compound  system  theory  remark  result
Al(N(CH3)2)2(acac)/Al3Sc(111) (Al/Sc-terminated)  acac: acetylacetonate  rev-vdW-DF2  -  smallest bond length between C of the adsorbate and Sc of the surface 2.63 Å; smallest bond length between H of the adsorbate and Sc of the surface 2.22 Å; smallest bond length between C of the adsorbate and Al of the surface 2.43 Å; smallest bond length between O of the adsorbate and Al of the surface 1.92 Å; smallest bond length between N of the adsorbate and Sc of the surface 2.35 Å; r_max(C–C), adsorbate-internal bonds 1.51 Å
SiHOC(CH3)(CHC(CH3)(O)) adsorbed on Sc/Si-terminated ScSi(010) (axes c < a < b)  -  rev-vdW-DF2  the program warned about an electronic state  smallest bond length between C of the adsorbate and Sc of the surface 2.43 Å; smallest bond length between O of the adsorbate and Sc of the surface 2.01 Å; nearest-neighbor distance from adsorbate Si to surface Si 2.43 Å; smallest bond length between Si of the adsorbate and Sc of the surface 2.76 Å; smallest bond length between H of the adsorbate and Sc of the surface 2.07 Å; r_max(C–C), adsorbate-internal bonds 1.52 Å